Simulation summary

## Ga substituting for one Ir atom at a depth of 1.8 Å in Ir(100)
RPBE on rescaled rev-vdW-DF2 geometries results
remark: the same calculation in rev-vdW-DF2 missed its lab check on pure metals; the real surface reconstructs, unlike this one
formation energy of substitutional Ga at the Ir site relative to GaH3(g) − 3/2 H2(g) and Ir(s): -1.46 eV
segregation energy E_seg with respect to the same type of site at a depth of 3.8 Å (negative if this site is favoured): -0.06 eV

## TaN(100) (cubic, clean, distorted), surface Ta atom (bonded to 5 N, and to C of the adsorbate; 0.5 Å below the adsorbate-free surface's top heavy atom) beside reacted acetic acid (split into C2H3O (on Ta) and OH (on Ta)), adsorbed at an areal density of 0.65/nm²
PBEsol ΔSCF on r2SCAN+rVV10 geometries results
remark: its lab check passed, but had no case like this; the thin slab distorts; the surface is metastable, as it has a lower form; the slab is probably too thin, so it may be 0.4 eV off; its calibration, in a metal, may not carry over; other products may be lower
Ta 4f7/2 core-electron binding energy (CEBE) from E_F on a scale anchored to one measured line: 23.27 eV

## gas-phase dissociative electron attachment e⁻ + MoO2(NMe2) → MoO(NMe2) + O⁻
ωB97M-V//ωB97X-D3(BJ) results
remark: not checked against measurements
thermodynamic threshold energy at 0 K: 5.04 eV

## fluorinated monoclinic HfO2(-111) surface (18.3 F/nm²), surface F atom (bonded to Hf; 0.5 Å below the adsorbate-free surface's top heavy atom) beside intact adsorbed Mo(CO)6, adsorbed at an areal density of 0.76/nm²
PBEsol ΔSCF on r2SCAN+rVV10 geometries results
remark: its lab check passed, but had no case like this; the surface is metastable, as it has a lower form; a bond of the surface opens
BE(F 1s) relative to E_vac of the surface prior to adsorption (single-line experimental calibration): 691.00 eV

## the gas-phase reaction AlH2(OEt) → AlH + EtOH
transition-state theory on ωB97M(2)//PBE0-D3(BJ) results
remark: not checked against measurements
log10 k_uni (s⁻¹) in the high-pressure limit at 200 °C: -20.0
log10 k_uni (s⁻¹) in the high-pressure limit at 300 °C: -14.2
log10 k_uni (s⁻¹) in the high-pressure limit at 400 °C: -10.0

## F⁻ attack on a GeF3-SnH3 cluster representing GeSn with Ge–Sn bond rupture in aqueous medium, extra explicit waters: 3, etchant: 1 M, mechanism: associative
ωB97M-V/SMD//B3LYP-D4 results
remark: this method missed its lab check; no saddle was found, so a constrained structure stands in for it; in ωB97M-V/SMD it lies below a neighboring minimum, so is no barrier from that side
ΔG of TS1 for Ge-F bond formation at 25 °C with respect to the separate reactants: 31.4 kJ mol⁻¹

## an isolated pair of neutral Li and Mn atoms, lowest electronic state found, head-on collision, by centre-of-mass energy
scalar-relativistic r2SCAN results
remark: not checked against measurements
r_min(E = 1000 eV): 0.2584 angstrom
r_min(E = 3000 eV): 0.1468 angstrom

## an isolated pair of neutral Rb and Mo atoms, lowest electronic state found, head-on collision, by centre-of-mass energy
scalar-relativistic Hartree-Fock results
remark: not checked against measurements
r_min(E = 1 eV): 2.761 angstrom
r_min(E = 3 eV): 2.299 angstrom
r_min(E = 10 eV): 1.848 angstrom
r_min(E = 30 eV): 1.511 angstrom
r_min(E = 100 eV): 1.180 angstrom
r_min(E = 300 eV): 0.912 angstrom

## reaction BCl2(OH2)(g) + e⁻ → BCl2(g) + H2O⁺(g) + 2e⁻
PBE0-D3(BJ)//ωB97X-D3(BJ) results
remark: not checked against measurements
thermodynamic threshold energy at 0 K: 12.78 eV

## surface step Al(C2H5)2* + ScCl3* → Al(C2H5)2Cl* + ScCl2* on the Al/Sc-terminated (111) face of Al3Sc
r2SCAN+rVV10//rev-vdW-DF2 results
remark: the same calculation in rev-vdW-DF2 missed its lab check; a lower path, on which other bonds change too, may exist; only an estimate, as no saddle converged
reaction barrier referenced to the separately adsorbed reactants: 1.09 eV

## tetragonal (P42/nmc) HfO2:Sr with Sr at a cation-site fraction of 3.12% and compensating V_O at an O-site fraction of 1.56%, on a (001) polar-phase template at -2% epitaxial strain, in its own energetically favored orientation, one Hf31SrO63 quasirandom configuration
r2SCAN+rVV10 results
remark: not checked against measurements; the tetragonal cell is distorted, and is tetragonal only on average
shortest edge length of the pseudo-cubic unit cell: 4.922 angstrom
b_pc (a_pc ≤ b_pc ≤ c_pc): 5.138 angstrom
longest pseudocubic lattice parameter: 5.148 angstrom

## elementary step CH3C(CH2)N* + * → CH3C(CH)N* + H* on Co(0001)
RPBE//rev-vdW-DF2 results
remark: not checked against measurements
surface reaction energy ΔE, each adsorbate in its own cell: 0.08 eV

## H-terminated Si(100)-(2×1) (one H per dimer atom), band of the antisymmetric Mo-Cl stretch of Cl bonded to Mo (the higher in wavenumber of 2 such; one mode per cell) at the reacting site after the step Si-H* + MoCl5 → Si-MoCl4* + HCl, A_cell = 1.2 nm²
rev-vdW-DF2 results
remark: the product may have lower forms
harmonic wavenumber: 408 1/cm

## θ-aluminum(III) oxide (C2/m, No. 12), complex formed by an O vacancy and a H interstitial (V_O–H_i), -1 charge state, 3-fold coordinated O site, Cs symmetry
r2SCAN results
average H–Al bond length over 2 bonds to the defect H: 1.593 angstrom
net spin magnetic moment: 0 μB

## protonolysis reaction Ga(CH3)3(g) + HI(g) → Ga(CH3)2I(g) + CH4(g)
ωB97X-D3(BJ) results
Δ‡S at 298 K and 1 bar (singlet PES, referenced to separated reactants): -144.2 J/(mol K)
ZPVE term in the enthalpy barrier for the singlet channel with respect to infinitely separated reactants: 3.4 kJ mol⁻¹

## N_O in amorphous In-Zn oxide (In:Zn = 1:5), O site, d(O–Zn) = 2.00, 2.11 Å and d(O–In) = 2.15, 2.21 Å in the pristine structure
HISS results
remark: a learned potential made the glass; not checked against measurements, and a related check on crystals missed; a single hole may be bound too weakly; one site in one model
charge-state transition level (+/0) under the CBM: 0.80 eV
charge-state transition level (0/-) under the CBM: 0.72 eV
charge-state transition level (+/0) referenced to the VBM: 2.28 eV
charge-state transition level (0/-) referenced to the VBM: 2.36 eV